* gas-phase dissociation Zn(SMe)⁻ → Zn + SMe⁻: ωB97M-V//ωB97X-D3(BJ) (remark: not checked against measurements) 0 K dissociation energy 0.79 eV